First-principles data

CeSnO4 (P4/mmm) was studied in r²SCAN+D3(BJ)-ATM, where its volume equals 12.2 Å³ per atom.
Within HISS, iridium dinitride (P2_1/c) ((010) in-plane biaxial strain of +2.4%) is found to have a calculated smallest direct gap of 2.040 eV, an energy relative to the unstrained cell of 32.63 meV/atom and a mean in-plane stress, positive in tension of 23.24 GPa.
Within PBEsol, Mg2ZrTi3O10 (Cm) is found to have a shear modulus (Hill average) of 68.36 GPa, a Young's modulus (Hill average) of 180.1 GPa, a highest zone-centre vibration of the computed cell of 762.7 cm⁻¹, an energy of mixing from MgTi2O5 and MgZr2O5 in the Cmcm structure of 15.24 meV/atom, a Poisson's ratio (Hill average) of 0.317 and a longitudinal speed of sound in a polycrystal of 8.096 km/s.
Within rVV10, Pt5S3Se5Te2 (P3m1) (at 2 GPa) (remark: without LO-TO splitting) is found to have a highest zone-center phonon of 287 cm⁻¹.
RbKNaBi (F-43m) was studied in MACE-MPA-0 (machine-learned potential), where its shear modulus (Hill average) equals 7.35 GPa, its Young's modulus (Hill average) equals 19.11 GPa, its elastic constant C11 equals 24.05 GPa, its elastic constant C12 equals 11.83 GPa, its elastic constant C44 equals 8.32 GPa and its Poisson's ratio (Hill average) equals 0.300.
Within LDA (VWN), MgHgO2 (Pmmn) is found to have a calculated band gap of 0.00 eV.
Within HSE06, KRbAuBr3I (Pm) is found to have an elastic Debye temperature of 108.6 K.
Cs2Na3AgF6 (C2) was studied in r2SCAN (remark: without LO-TO splitting), where its highest zone-center phonon equals 348 cm⁻¹.
Within PBEsol, InAu2AsTe4 (P1) is found to have a lowest optical phonon at the zone centre (negative if imaginary) of 11.96 cm⁻¹.
Within TASK, V2Co2SiGe (P-4m2) is found to have a calculated band gap of 0.86 eV.
LiRhSe2 (P-3m1) was studied in PBEsol (remark: doubtful), where its static dielectric constant equals 25.9.
Within HSEsol, ScMo5 (C2/m) ((001) in-plane biaxial strain of -1.5%) is found to have a calculated band gap of 0.00 eV.
GeSn2Se2Te (P3m1) was studied in optB86b-vdW (remark: doubtful: it includes the strain energy of another functional's geometry), where its formation energy equals -0.35 eV per atom.
kesterite-type copper zinc tin selenide ((100) in-plane biaxial strain of -0.5%) was studied in PBEsol, where its energy relative to the unstrained cell equals 0.249 meV/atom and its mean in-plane stress, positive in tension equals -0.358 GPa.
Cu5InP (P4/mmm) was studied in PET-OMat-S (machine-learned potential), where its bulk modulus equals 110 GPa.
AuSn2Sb (R-3m) was studied in PBEsol (remark: without LO-TO splitting), where its highest zone-center phonon equals 117 cm⁻¹.
HfZr2GeO8 (I-42m) was studied in PET-OMAD-S (machine-learned potential), where its volume equals 10.8 Å³ per atom.
Within r2SCAN, NaHg2AlS4 (I-42m) is found to have an electron effective mass of 0.18 electron masses.
Within HISS, Ca3LaFe4C4 (I4mm) ((100) in-plane biaxial strain of -0.5%) is found to have a calculated band gap of 0.00 eV.
Ba2LaNbO6 (R-3) ((0001) in-plane biaxial strain of +1.6%) was studied in PBEsol, where its energy relative to the unstrained cell equals 5.671 meV/atom and its mean in-plane stress, positive in tension equals 3.576 GPa.
CaFe2Si2 (I4/mmm) (-1% uniaxial deformation along [100]) was studied in PBEsol, where its lowest optical phonon at the zone centre (negative if imaginary) equals 190.5 cm⁻¹.
Within MACE-MPA-0 (machine-learned potential), BaIrPdO6 (P312) (remark: without LO-TO splitting) is found to have a highest zone-center phonon of 607 cm⁻¹.
Within r2SCAN, strontium scandate (Ama2) ((010) in-plane biaxial strain of +0.5%) is found to have an energy relative to the unstrained cell of 0.268 meV/atom and a mean in-plane stress, positive in tension of 0.498 GPa.
IrRh7 (Fm-3m) was studied in r2SCAN, where its volume equals 13.8 Å³ per atom.